rhombohedral Cr$_{2}$Pt$_{2}$SnSb (R3m) by SCAN (remark: not the ground state) -> theoretical energy gap 0.00 eV
monoclinic RuCo$_{2}$Cu (Cm), -1.5% isotropic strain within the (100) plane by DFT-PBE -> theoretical energy gap 0.00 eV